DFT results

At the r2SCAN meta-GGA level, amorphous HfOxNy (N/(N+O) = 0.35) (remark: a learned potential made the glass) shows a static dielectric constant of 23.2.
According to r2SCAN meta-GGA, amorphous Si56La36Al8 oxynitride with 15% N (remark: a learned potential made the glass) has a static dielectric constant of 12.2.